First-principles data

We ran DFT (PBEsol) on Fe-site Co (site 3 of 4) in MnFe9Pt2 intermetallic [P4/mmm, #123] (sublattice concentration 1/36) (remark: doubtful) and found that its lattice constant a is 3.581 Å, its length of lattice vector c is 10.82 Å, its average distance from the dopant site to its 12 nearest neighbors is 2.474 Å and its ΔV/V (per-atom volumes) is 0.211 %.

When Fe2ZnAl intermetallic [I-4m2, #119] is calculated with r2SCAN meta-GGA, the lattice constant a is 3.644 Å and the length of lattice vector c is 7.656 Å.

We ran r2SCAN meta-GGA on LaZrGe (lanthanum zirconium germanide) [P4/nmm, #129] and found that its lattice constant a is 4.312 Å and its length of lattice vector c is 8.303 Å.

When La5Ag4 intermetallic [C2/m, #12] is calculated with r2SCAN meta-GGA, the lattice constant a is 11.98 Å, the length of lattice vector b is 4.089 Å, the length of lattice vector c is 11.69 Å, the D_calc is 6.910 g/cm^3, the mean nearest-neighbor separation is 3.056 Å and the ∠(a, c) of the conventional cell is 109.2 °.

When MgScIr4Ga2 [P4/mmm] is calculated with r2SCAN meta-GGA, the lattice constant a is 4.340 Å and the length of lattice vector c is 6.166 Å.

When Ta substituting for Cr in K2MgH4Cr2O10 [P-1] (1 in 6) is calculated with HSE06 hybrid DFT, the lattice constant a is 5.713 Å, the length of lattice vector b is 6.508 Å, the length of lattice vector c is 7.700 Å, the average distance from the dopant site to its 4 nearest neighbors is 1.855 Å and the ΔV/V (per-atom volumes) is 1.801 %.

When Ni-site Zn in CsCl-type MnNi (sublattice concentration 1/16) is calculated with DFT (PBEsol), the lattice constant a is 2.874 Å, the average distance from the dopant site to its 8 nearest neighbors is 2.516 Å and the ΔV/V (per-atom volumes) is 0.466 %.

When Mg-site Cu in MgTaPd6 intermetallic [P4/mmm, #123] (sublattice concentration 1/4) is calculated with r2SCAN meta-GGA, the lattice constant a is 3.933 Å, the length of lattice vector c is 7.799 Å, the average distance from the dopant site to its 12 nearest neighbors is 2.775 Å and the ΔV/V (per-atom volumes) is -0.732 %.

We ran r²SCAN+D3(BJ) on ordered Hf0.75Zr0.25S0.5Se1.5 [Cm, #8] and found that its lattice constant a is 12.92 Å, its length of lattice vector b is 7.458 Å and its length of lattice vector c is 6.147 Å.

We ran r2SCAN meta-GGA on Zn-site Hg in ordered Mg0.25Cd0.25Zn0.5O [Pmm2, #25] (sublattice concentration 1/8) and found that its lattice constant a is 3.326 Å, its length of lattice vector b is 6.748 Å, its length of lattice vector c is 4.660 Å, its average distance from the dopant site to its 4 nearest neighbors is 2.253 Å and its ΔV/V (per-atom volumes) is 2.442 %.

We ran r2SCAN meta-GGA on Ni-site Ag in Pd4NiCuSn2 intermetallic [Pmmm, #47] (sublattice concentration 1/4) and found that its lattice constant a is 3.933 Å, its length of lattice vector b is 4.022 Å, its length of lattice vector c is 7.774 Å, its average distance from the dopant site to its 12 nearest neighbors is 2.807 Å and its ΔV/V (per-atom volumes) is 1.730 %.

We ran r2SCAN meta-GGA on In-site Ni in fluorite-type AuIn2 (sublattice concentration 1/16) and found that its lattice constant a is 6.515 Å, its average distance from the dopant site to its 4 nearest neighbors is 2.779 Å and its ΔV/V (per-atom volumes) is -2.301 %.

When BrH3S [R3m, #160] is calculated with r²SCAN+D3(BJ), the lattice constant a is 5.544 Å and the length of lattice vector c is 8.434 Å.

When RbHg2F5 [Immm] is calculated with r2SCAN meta-GGA, the lattice constant a is 3.630 Å, the length of lattice vector b is 5.909 Å and the length of lattice vector c is 11.94 Å.

When Co2Ge3O8 [C2/m] is calculated with r2SCAN meta-GGA, the lattice constant a is 9.757 Å, the length of lattice vector b is 5.730 Å and the length of lattice vector c is 4.905 Å.

When ordered Mg0.25Cd0.5Hg0.25S [Pm, #6] is calculated with r2SCAN meta-GGA, the lattice constant a is 6.725 Å, the length of lattice vector b is 4.141 Å and the length of lattice vector c is 7.137 Å.